Simulation summary

At the GGA-PBEsol level, In2CO [I-42d, no. 122] shows a density of states within about 0.2 eV of the Fermi energy of 0.130 states/eV per atom.
At the GGA-PBEsol level, Cu6GaGe [P-6m2, no. 187] (remark: without LO-TO splitting) shows an ω_max(Γ) of 248 cm^-1.
At the optB88-vdW level, H6O2ICl [R3m, no. 160] (remark: doubtful: it relaxed to a cell whose proportions differ from the given one's by over 8%) shows a lowest zone-center optical phonon frequency (negative if imaginary) of 88.78 cm^-1.
According to r²SCAN, Cd2ZnSe3 [Cm, no. 8] has a cell parameter a of 7.299 Å, a unit-cell parameter b of 4.217 Å, a lattice parameter c of 10.43 Å, a density ρ of 5.455 g/cm^3, a ⟨d_NN⟩ of 2.552 Å and an average bond length from Zn to its 4 closest atoms of 2.514 Å.